Calculations on orthorhombic MnBe2O4 [Cmmm] with r²SCAN+U yield a shear modulus of 149 GPa and a Young's modulus of 368 GPa.

Calculations on orthorhombic ZrCuCsSe3 [Cmcm] with r²SCAN yield a shear modulus of 24 GPa and a Young's modulus of 59 GPa.

With r²SCAN, we obtain for CuTaS2 [Pnma] a shear modulus of 62 GPa and a Young's modulus of 156 GPa.

Calculations on WReB4 [P-6m2] with GGA-PBE yield a shear modulus of 255.4 GPa and a Young's modulus of 607 GPa.